SevenNet-0 (machine-learned potential) predicts that Na2Ag2TeSe [P4mm] (1 + 1 superlattice) has a B0 of 29 GPa.
SevenNet-0 (machine-learned potential) gives Fe2CoPt3Rh2 [Pmm2, orthorhombic] a B0 of 203 GPa.
MACE-MPA-0 (machine-learned potential) predicts that TaNbAsP [Pmn2_1, orthorhombic] (superlattice period 2 + 2) has a B0 of 204 GPa.
MACE-MPA-0 (machine-learned potential) gives PdRuCo8 [P2/c] (2 + 2 superlattice) a B0 of 190 GPa.
PET-OMat-S (machine-learned potential) predicts that MnFeNi2Ge2 [P-3m1, trigonal] (superlattice period 1 + 1) has a B0 of 125 GPa.
PET-OMAD-S (machine-learned potential) predicts that RbCuS2 [Cmcm, orthorhombic] has a B0 of 18 GPa.
EAM (force field) gives FeNi2 [P-6m2, hexagonal] a B0 of 142 GPa.
MACE-MPA-0 (machine-learned potential) gives HfZr3C2N2 [Pmm2] (2 + 2 superlattice) a B0 of 260 GPa.
PET-OMat-S (machine-learned potential) predicts that Mn6AgZnCN [P4mm, tetragonal] (superlattice period 1 + 1) has a B0 of 89 GPa.
EAM (force field) gives Ti4CoNiCu2 [P4mm, tetragonal] (superlattice period 1 + 1) a B0 of 115 GPa.
GFN1-xTB (tight binding) gives WSeS [P-3m1, trigonal] (superlattice period 4 + 4) a B0 of 59 GPa.
PET-MAD-S 1.6 (machine-learned potential) predicts that Cs2LiBi [Cmcm, orthorhombic] has a B0 of 10 GPa.
PET-OMat-S (machine-learned potential) predicts that PbGeSn2S2Se2 [P4/mmm, tetragonal] (superlattice period 1 + 1) has a B0 of 53 GPa.
DFT (LDA) gives WSiGe [Cmme, orthorhombic] (superlattice period 2 + 2) a B0 of 219 GPa.
SevenNet-l3i5 (machine-learned potential) predicts that DyLuPt2Bi2 [P-4m2, tetragonal] (superlattice period 1 + 1) has a B0 of 88 GPa.
PET-OMat-S (machine-learned potential) predicts that ScTlSeS [P21/m] (2 + 2 superlattice) has a B0 of 45 GPa.
MACE-MPA-0 (machine-learned potential) gives L10 NiPd (superlattice period 1 + 1) a B0 of 175 GPa.
DFT (r2SCAN) predicts that CuAu-ordered GaAs0.5P0.5 (superlattice period 1 + 1) has a B0 of 82 GPa.
SevenNet-l3i5 (machine-learned potential) gives TiSnSe4 [I-4] (1 + 1 superlattice) a B0 of 11 GPa.
MACE-MPA-0 (machine-learned potential) gives HfVSiGe [Pmm2] (remark: doubtful: it relaxed to a cell whose proportions differ from the given one's by over 8%) a B0 of 114 GPa.
PET-OMat-S (machine-learned potential) gives Zn4S2TeSe [P-4m2, tetragonal] (superlattice period 1 + 1) a B0 of 57 GPa.
SevenNet-0 (machine-learned potential) predicts that ordered Ba0.5Sr0.5O2 [Amm2, orthorhombic] (superlattice period 1 + 1) has a B0 of 49 GPa.
SevenNet-l3i5 (machine-learned potential) gives ZrSnHf2O8 [Cmmm, orthorhombic] (superlattice period 1 + 1) a B0 of 201 GPa.
EAM (force field) gives TiWCo4 [F-43m, cubic] a B0 of 194 GPa.